Crystal  Symmetry  Case  Theory  Average nearest-neighbor distance ⟨dNN⟩ [Å]  Extent of the slab's atomic coordinates along the surface normal [Å]  Smallest interatomic separation [Å]
MgSc₂N  P6₃/mmc  (101̄0)-oriented surface, 11.1 Å film  r²SCAN  2.401  9.880  2.111
elpasolite Rb₂NaNiF₆  -  (110)-oriented surface, 11.8 Å film  r²SCAN  2.115  11.20  1.779
In₃GaPSb₃  R3m  (112̄0)-oriented surface, 4.4 Å film  r²SCAN  2.616  3.158  2.493
MgHg₂Zn₂Te₅  Imm2  (100)-oriented surface, 8.9 Å film  HSE  2.694  7.547  2.610